Simulation summary

formula & space group & method & result \\
\hline
Rh₂CuH₂ & #139 & r²SCAN & largest local moment 0.32 μ_B; μ_0M 0.22 T; spin polarization ratio at the Fermi energy (absolute value) 47 %; FM stabilisation energy against the most favourable competing order 8.6 meV per magnetic atom \\
TmHg3 & P63/mmc & PBEsol & direction-averaged CLTE (PBEsol, full QHA, T = 300 K) 25.9 ppm/°C; fraction of the positive contribution to thermal expansion canceled by modes with negative Grüneisen parameters at room temperature (PBEsol) 0.0 %; adiabatic temperature rise per unit pressure at room temperature (PBEsol) 9.8 K/GPa \\
NbTe₄I & #2 & r2SCAN+D4 & mass density 5.89 g/cm³; ΔE vs. competing phases 6 meV atom⁻¹ \\
HgTi₂Si₂N₅ & #164 & r2SCAN+rVV10 & spectral bandwidth of optical hyperbolicity 0.49 eV; C* value in CIELAB colour space 27; L* value 71; a* (CIE 1976 L*a*b*) 1; b* value 26; minimum plasma energy over polarizations 0.27 eV \\